Simulation summary

Formula  Space group  Method  Remark  Result
orthorhombic yttrium orthocobaltite  #62  r²SCAN+U  -  field gradient Vzz (Y) -6.59 ×10²¹ V/m²; field gradient's asymmetry (Y) 0.12; field gradient Vzz (Co) -1.47 ×10²¹ V/m²; field gradient's asymmetry (Co) 0.88; quadrupole coupling size (Co) 14.9 MHz; highest NQR line (Co) 2.93 MHz
triclinic MgSc2MoO6  #1  r²SCAN+U  -  mean electron effective mass 6.60 electron masses
monoclinic Y3CTe2  #15  r²SCAN+rVV10  -  permittivity at 633 nm (ε1) 11; permittivity at 633 nm (ε2) 3.4
tetragonal ScTi2Cu4  #139  r²SCAN  -  plasma frequency 3.81 eV; rms Fermi velocity 3.83 ×10⁵ m/s; resistivity times mean free path 13.9 ×10⁻¹⁶ Ω m²; lowest plasma frequency 2.70 eV; highest plasma frequency 4.25 eV; resistivity times mean free path along best axis 11.5 ×10⁻¹⁶ Ω m²
orthorhombic MgZnPdO4  #74  GW (G0W0@r²SCAN)  -  calculated least direct gap 2.49 eV; quasiparticle weight at valence top 0.73; quasiparticle weight at conduction bottom 0.76; calculated band gap with spin-orbit coupling 2.50 eV; calculated least direct gap with spin-orbit coupling 2.50 eV
monoclinic lead scandium antimonate  #15  HSE  -  calculated least direct gap 3.88 eV; calculated band gap with spin-orbit coupling 3.56 eV; calculated least direct gap with spin-orbit coupling 3.56 eV
cubic TiCo2Zn  #225  r²SCAN  -  colour CIELAB (L*) 77; colour CIELAB (a*) 0.00; colour CIELAB (b*) -3; colour CIELAB (C*) 3
CuZn6Ga2  Immm  r²SCAN  -  colour CIELAB (L*) 85; colour CIELAB (a*) 9; colour CIELAB (b*) -4; colour CIELAB (C*) 10
triclinic RbLaGe2Cl8  #2  HSE  -  calculated least direct gap 4.58 eV; calculated band gap with spin-orbit coupling 4.45 eV
tetragonal Pa2Pt4BeSi3  #115  r²SCAN  -  electrons per atom (filled shells, Si 3p) 2.7; band centre from the Fermi level (filled shells, Si 3p) -4.36 eV
Ni(SO4)2  R3  r²SCAN+U  -  effective density of valence states at 300 K 1.2e+21 per cm³; distance to the next valence band of its spin 0.00 eV; distance to the valence top of the other spin 0.16 eV
orthorhombic Li2Sr2Ge3  #63  r²SCAN  -  permittivity at 633 nm (ε1) 7.1; permittivity at 633 nm (ε2) 7.0
hexagonal SrRu2O6  #193  r²SCAN  -  bulk over shear modulus 2.65; longitudinal sound speed 5.54 km/s; transverse sound speed 2.77 km/s; mean sound speed 3.11 km/s; Debye temperature 386 K; minimum lattice thermal conductivity 1.1 W/(m K)
tetragonal Ti2MnIr2CuAl2  #115  r²SCAN  -  absorption of a small sphere in water (400 to 700 nm) 8.5 μm²/μm³; absorption of a small sphere in water (700 to 1350 nm) 4.3 μm²/μm³
BiSbAs2  Pm  r²SCAN+rVV10  metallic, and in good metals electrons carry most of the heat  bulk over shear modulus 1.70; longitudinal sound speed 3.27 km/s; transverse sound speed 1.88 km/s; mean sound speed 2.08 km/s; Debye temperature 207 K; minimum lattice thermal conductivity 0.43 W/(m K)
TiRh2Zn  Fm-3m  r²SCAN  -  mean Bader basin volume (Ti) 9.0 Å³; mean Bader basin volume (Rh) 17.6 Å³; mean Bader basin volume (Zn) 11.1 Å³